Calculations on Ga2Cu3Sc (space group P63/mmc) with MACE-MPA-0 (machine-learned potential) yield a Voigt–Reuss–Hill shear modulus of 35.56 GPa, a Young's modulus (Voigt–Reuss–Hill average) of 95.47 GPa, a single-crystal elastic constant C11 of 175.6 GPa, a single-crystal elastic constant C12 of 87.96 GPa, a single-crystal elastic constant C13 of 61.03 GPa and a single-crystal elastic constant C33 of 147.5 GPa. With PET-OMat-S (machine-learned potential), we obtain for SnGe2SSe2 (space group P3m1) a Voigt–Reuss–Hill shear modulus of 20.06 GPa, a Young's modulus (Voigt–Reuss–Hill average) of 50.36 GPa, a single-crystal elastic constant C11 of 76.55 GPa, a single-crystal elastic constant C12 of 22.48 GPa, a single-crystal elastic constant C13 of 23.86 GPa and a single-crystal elastic constant C33 of 35.78 GPa. Calculations on SnTiPbBaO6 (space group Pmmm) with PBEsol yield a Voigt–Reuss–Hill shear modulus of 90.81 GPa, a Young's modulus (Voigt–Reuss–Hill average) of 231.6 GPa, a Poisson's ratio (Hill) of 0.275, a longitudinal wave velocity of the polycrystalline aggregate of 6.151 km/s, a transverse acoustic velocity v_T in polycrystalline form of 3.427 km/s and a Debye temperature from elastic constants of 482.7 K. With PET-OMat-S (machine-learned potential), we obtain for Bi3InNi2 (space group P42/mcm) a Voigt–Reuss–Hill shear modulus of 18.59 GPa, a Young's modulus (Voigt–Reuss–Hill average) of 51.50 GPa, a single-crystal elastic constant C11 of 130.5 GPa, a single-crystal elastic constant C12 of 46.51 GPa, a single-crystal elastic constant C13 of 46.82 GPa and a single-crystal elastic constant C33 of 129.5 GPa. With PBEsol, we obtain for CdGaSbTe (space group R3m) a Voigt–Reuss–Hill shear modulus of 21.40 GPa, a Young's modulus (Voigt–Reuss–Hill average) of 55.51 GPa, a single-crystal elastic constant C11 of 75.77 GPa, a single-crystal elastic constant C12 of 29.45 GPa, a single-crystal elastic constant C13 of 27.57 GPa and a single-crystal elastic constant C33 of 90.78 GPa. Calculations on ZnCa2O3 (space group Cmc21) with PBEsol yield a Voigt–Reuss–Hill shear modulus of 31.74 GPa, a Young's modulus (Voigt–Reuss–Hill average) of 86.08 GPa, a Poisson's ratio (Hill) of 0.356, a longitudinal wave velocity of the polycrystalline aggregate of 6.191 km/s and a transverse acoustic velocity v_T in polycrystalline form of 2.928 km/s. Calculations on ZrHf2Mg3N6 (space group C2/m) with r²SCAN yield a Voigt–Reuss–Hill shear modulus of 142.7 GPa, a Young's modulus (Voigt–Reuss–Hill average) of 345.4 GPa, an E_mix (ref. MgHfN2 and MgZrN2, both R-3m) of 1.252 meV/atom, a Poisson's ratio (Hill) of 0.210, a longitudinal wave velocity of the polycrystalline aggregate of 7.222 km/s and a transverse acoustic velocity v_T in polycrystalline form of 4.375 km/s. Calculations on Au4Mg5Ge (space group P4/mmm) with MACE-MPA-0 (machine-learned potential) yield a Voigt–Reuss–Hill shear modulus of 22.31 GPa, a Young's modulus (Voigt–Reuss–Hill average) of 60.18 GPa, a single-crystal elastic constant C11 of 85.65 GPa, a single-crystal elastic constant C12 of 58.96 GPa, a single-crystal elastic constant C13 of 59.19 GPa and a single-crystal elastic constant C33 of 73.59 GPa. Calculations on Ti3HfP5 (space group Cm) with PET-MAD-S 1.6 (machine-learned potential) yield a Voigt–Reuss–Hill shear modulus of 80.80 GPa, a Young's modulus (Voigt–Reuss–Hill average) of 192.7 GPa, a highest Γ-point phonon frequency of the simulation cell of 412.6 cm⁻¹, an E_mix (ref. Ti4P5 and Hf4P5, both I4/m) of 7.249 meV/atom, a Poisson's ratio (Hill) of 0.192 and a longitudinal wave velocity of the polycrystalline aggregate of 6.457 km/s. Calculations on ZrSr6O8 (space group Fm-3m) with rigid-ion Morse (force field) yield a Voigt–Reuss–Hill shear modulus of 40.35 GPa, a Young's modulus (Voigt–Reuss–Hill average) of 101.7 GPa, a single-crystal elastic constant C11 of 139.9 GPa, a single-crystal elastic constant C12 of 36.23 GPa, a single-crystal elastic constant C44 of 34.10 GPa and a Poisson's ratio (Hill) of 0.261. Calculations on Ba4SeTe3 (space group Cmmm) with PET-OMAD-S (machine-learned potential) yield a Voigt–Reuss–Hill shear modulus of 16.92 GPa, a Young's modulus (Voigt–Reuss–Hill average) of 43.11 GPa, a Poisson's ratio (Hill) of 0.274, a longitudinal wave velocity of the polycrystalline aggregate of 3.227 km/s, a transverse acoustic velocity v_T in polycrystalline form of 1.800 km/s and a Debye temperature from elastic constants of 174.2 K. With PET-OMat-S (machine-learned potential), we obtain for In2Co2Y3La (space group Cm) a Voigt–Reuss–Hill shear modulus of 23.11 GPa, a Young's modulus (Voigt–Reuss–Hill average) of 60.52 GPa, a highest Γ-point phonon frequency of the simulation cell of 189.7 cm⁻¹, an E_mix (ref. La2CoIn and Y2CoIn, both Cmcm) of 5.828 meV/atom, a Poisson's ratio (Hill) of 0.309 and a longitudinal wave velocity of the polycrystalline aggregate of 3.647 km/s. Calculations on Ga3V2Si (space group Fdd2) with MACE-MPA-0 (machine-learned potential) yield a Voigt–Reuss–Hill shear modulus of 50.66 GPa, a Young's modulus (Voigt–Reuss–Hill average) of 123.7 GPa, a highest Γ-point phonon frequency of the simulation cell of 308.6 cm⁻¹, a Poisson's ratio (Hill) of 0.221, a longitudinal wave velocity of the polycrystalline aggregate of 4.976 km/s and a transverse acoustic velocity v_T in polycrystalline form of 2.977 km/s. With PET-OMat-S (machine-learned potential), we obtain for NiCu3Cs4As4 (space group P1) a Voigt–Reuss–Hill shear modulus of 11.10 GPa, a Young's modulus (Voigt–Reuss–Hill average) of 28.08 GPa, a highest Γ-point phonon frequency of the simulation cell of 293.4 cm⁻¹, an E_mix (ref. CsCuAs and CsNiAs, both C2/m) of 3.926 meV/atom, a Poisson's ratio (Hill) of 0.265 and a longitudinal wave velocity of the polycrystalline aggregate of 2.707 km/s. Calculations on Al5NiCo2Ir2 (space group P2/m) with PET-OMat-S (machine-learned potential) yield a Voigt–Reuss–Hill shear modulus of 89.10 GPa, a Young's modulus (Voigt–Reuss–Hill average) of 230.8 GPa, a Poisson's ratio (Hill) of 0.295, a longitudinal wave velocity of the polycrystalline aggregate of 5.784 km/s, a transverse acoustic velocity v_T in polycrystalline form of 3.118 km/s and a Debye temperature from elastic constants of 445.2 K. With PBEsol, we obtain for Ni4Y3LaO10 (space group Pm) a Voigt–Reuss–Hill shear modulus of 65.91 GPa, a Young's modulus (Voigt–Reuss–Hill average) of 174.3 GPa, a highest Γ-point phonon frequency of the simulation cell of 622.8 cm⁻¹, an E_mix (ref. La2Ni2O5 and Y2Ni2O5, both P42/m) of 8.256 meV/atom, a Poisson's ratio (Hill) of 0.322 and a longitudinal wave velocity of the polycrystalline aggregate of 6.279 km/s. Calculations on Rh4PdAl5 (space group P4/mmm) with SevenNet-0 (machine-learned potential) yield a Voigt–Reuss–Hill shear modulus of 44.06 GPa, a Young's modulus (Voigt–Reuss–Hill average) of 122.8 GPa, a single-crystal elastic constant C11 of 231.3 GPa, a single-crystal elastic constant C12 of 172.4 GPa, a single-crystal elastic constant C13 of 172.1 GPa and a single-crystal elastic constant C33 of 228.2 GPa. With MACE-MPA-0+D3(BJ) (machine-learned potential), we obtain for Na3Sr3As2Sb (space group P-62m) a Voigt–Reuss–Hill shear modulus of 26.70 GPa, a Young's modulus (Voigt–Reuss–Hill average) of 65.39 GPa, a single-crystal elastic constant C11 of 73.06 GPa, a single-crystal elastic constant C12 of 19.88 GPa, a single-crystal elastic constant C13 of 24.29 GPa and a single-crystal elastic constant C33 of 73.08 GPa. With SevenNet-l3i5 (machine-learned potential), we obtain for RhAgCs2F6 (space group Fm-3m) a Voigt–Reuss–Hill shear modulus of 7.54 GPa, a Young's modulus (Voigt–Reuss–Hill average) of 21.25 GPa, a single-crystal elastic constant C11 of 42.41 GPa, a single-crystal elastic constant C12 of 37.03 GPa, a single-crystal elastic constant C44 of 14.58 GPa and a Poisson's ratio (Hill) of 0.409. Calculations on Al3Ni2TaTiSi (space group Pmm2) with MACE-MPA-0 (machine-learned potential) yield a Voigt–Reuss–Hill shear modulus of 58.56 GPa, a Young's modulus (Voigt–Reuss–Hill average) of 156.4 GPa, a highest Γ-point phonon frequency of the simulation cell of 375.1 cm⁻¹, a Poisson's ratio (Hill) of 0.335, a longitudinal wave velocity of the polycrystalline aggregate of 5.937 km/s and a transverse acoustic velocity v_T in polycrystalline form of 2.956 km/s. With PET-OMat-S (machine-learned potential), we obtain for Ca4Au6In2Al7Ga (space group I-42m) a Voigt–Reuss–Hill shear modulus of 21.85 GPa, a Young's modulus (Voigt–Reuss–Hill average) of 59.43 GPa, a highest Γ-point phonon frequency of the simulation cell of 315.4 cm⁻¹, an E_mix (ref. Ca2Au3InGa4 and Ca2Au3InAl4, both P-4m2) of 8.500 meV/atom, a Poisson's ratio (Hill) of 0.360 and a longitudinal wave velocity of the polycrystalline aggregate of 3.737 km/s. Calculations on Ag4K4Rb4As3P (space group Cm) with PET-OMAD-S+D3(BJ) (machine-learned potential) yield a Voigt–Reuss–Hill shear modulus of 14.25 GPa, a Young's modulus (Voigt–Reuss–Hill average) of 36.14 GPa, a highest Γ-point phonon frequency of the simulation cell of 302.9 cm⁻¹, an E_mix (ref. RbKAgP and RbKAgAs, both P21/m) of 0.939 meV/atom, a Poisson's ratio (Hill) of 0.268 and a longitudinal wave velocity of the polycrystalline aggregate of 3.182 km/s. With PET-OMAD-S (machine-learned potential), we obtain for GaY5Se4 (space group I4/m) a Voigt–Reuss–Hill shear modulus of 37.90 GPa, a Young's modulus (Voigt–Reuss–Hill average) of 97.13 GPa, a single-crystal elastic constant C11 of 155.7 GPa, a single-crystal elastic constant C12 of 42.16 GPa, a single-crystal elastic constant C13 of 21.73 GPa and a single-crystal elastic constant C33 of 184.3 GPa. With PET-MAD-S 1.6 (machine-learned potential), we obtain for Y2ScIrGa3SnGe (space group Pm) a Voigt–Reuss–Hill shear modulus of 52.48 GPa, a Young's modulus (Voigt–Reuss–Hill average) of 129.9 GPa, a highest Γ-point phonon frequency of the simulation cell of 232.7 cm⁻¹, an E_mix (ref. Y2ScIrGa3Ge2 and Y2ScIrGa3Sn2, both Amm2) of 10.20 meV/atom, a Poisson's ratio (Hill) of 0.238 and a longitudinal wave velocity of the polycrystalline aggregate of 4.491 km/s. Calculations on Zn4CdO5 (space group I-4) with MACE-MPA-0 (machine-learned potential) yield a Voigt–Reuss–Hill shear modulus of 34.52 GPa, a Young's modulus (Voigt–Reuss–Hill average) of 94.35 GPa, a single-crystal elastic constant C11 of 154.1 GPa, a single-crystal elastic constant C12 of 92.53 GPa, a single-crystal elastic constant C13 of 106.8 GPa and a single-crystal elastic constant C33 of 141.6 GPa. Calculations on Ca4K4AsP3 (space group I4mm) with MACE-MPA-0 (machine-learned potential) yield a Voigt–Reuss–Hill shear modulus of 10.38 GPa, a Young's modulus (Voigt–Reuss–Hill average) of 27.21 GPa, a highest Γ-point phonon frequency of the simulation cell of 249.5 cm⁻¹, an E_mix (ref. KCaAs and KCaP, both P4/nmm) of 2.804 meV/atom, a Poisson's ratio (Hill) of 0.311 and a longitudinal wave velocity of the polycrystalline aggregate of 4.208 km/s. Calculations on Ag2ZnBr4 (space group P-42m) with PET-OMat-S+D3(BJ) (machine-learned potential) yield a Voigt–Reuss–Hill shear modulus of 3.99 GPa, a Young's modulus (Voigt–Reuss–Hill average) of 11.16 GPa, a single-crystal elastic constant C11 of 22.59 GPa, a single-crystal elastic constant C12 of 13.20 GPa, a single-crystal elastic constant C13 of 19.62 GPa and a single-crystal elastic constant C33 of 25.89 GPa. With PBEsol, we obtain for Si3Ge2Sn (space group Cm) a Voigt–Reuss–Hill shear modulus of 48.54 GPa, a Young's modulus (Voigt–Reuss–Hill average) of 119.5 GPa, a Poisson's ratio (Hill) of 0.231, an empirically estimated Vickers hardness of 7.329 GPa, a longitudinal wave velocity of the polycrystalline aggregate of 5.748 km/s and a transverse acoustic velocity v_T in polycrystalline form of 3.401 km/s. Calculations on Zr3Mn3Ir3Si2Ge (space group Imm2) with SevenNet-l3i5 (machine-learned potential) yield a Voigt–Reuss–Hill shear modulus of 34.10 GPa, a Young's modulus (Voigt–Reuss–Hill average) of 96.27 GPa, a highest Γ-point phonon frequency of the simulation cell of 281.9 cm⁻¹, an E_mix (ref. ZrMnIrGe and ZrMnIrSi, both F-43m) of -0.666 meV/atom, a Poisson's ratio (Hill) of 0.412 and a longitudinal wave velocity of the polycrystalline aggregate of 4.594 km/s. Calculations on Zr4N4At3I (space group Fmm2) with PET-MAD-S 1.6+D3(BJ) (machine-learned potential) yield a Voigt–Reuss–Hill shear modulus of 26.09 GPa, a Young's modulus (Voigt–Reuss–Hill average) of 63.92 GPa, a highest Γ-point phonon frequency of the simulation cell of 726.4 cm⁻¹, an E_mix (ref. ZrNAt and ZrNI, both Pmmn) of 7.422 meV/atom and a Poisson's ratio (Hill) of 0.225. With r2SCAN+D3(BJ), we obtain for SiGeS4 (space group I41/a) a Voigt–Reuss–Hill shear modulus of 21.27 GPa, a Young's modulus (Voigt–Reuss–Hill average) of 53.16 GPa and an E_mix (ref. GeS2 and SiS2, both P42/nmc) of -4.172 meV/atom. Calculations on RbK5As2 (space group P3m1) with PET-OMAD-S (machine-learned potential) yield a Voigt–Reuss–Hill shear modulus of 6.12 GPa, a Young's modulus (Voigt–Reuss–Hill average) of 15.81 GPa, a single-crystal elastic constant C11 of 22.11 GPa, a single-crystal elastic constant C12 of 11.37 GPa, a single-crystal elastic constant C13 of 4.94 GPa and a single-crystal elastic constant C33 of 27.31 GPa.